First-principles data

compound & symmetry & system & theory & calculated smallest direct gap [eV] \\
\hline
BaSnF6 & Fm-3m & -0.8% biaxial strain in the (001) plane & DD-r2SCANH+SOC & 12.90 \\
S & Cmcm, No. 63 & external pressure of 6 GPa & TPSSh & 1.428 \\
BGeLiO₄ & I4̄, No. 82 & constrained to the LiBSiO₄ lattice & QSGW & 9.691 \\
BeCd₄Se₃Te₂ & Imm2, No. 44 & - & HSE06 & 1.391 \\